First-principles data

Compound & Symmetry & Case & Method & Surface formation energy [J/m²] \\
\hline
SrBi2O4 & C2/c & (11-1) surface & r²SCAN+rVV10 & 0.53 \\
Ba6Sr3CaGe4N12 (01-1) surface & P1, No. 1 & - & r2SCAN meta-GGA & 0.72 \\